Computed values

r2SCAN + T-matrix gives the point defect Cu_i in InP (q = +1) (remark: not checked against measurements; the defect's scattering is probably a little low; a weak resonance can come from the cell's size; rough, as an atom is too loosely held to be harmonic) a frequency of resonant phonon scattering of 1.3 THz.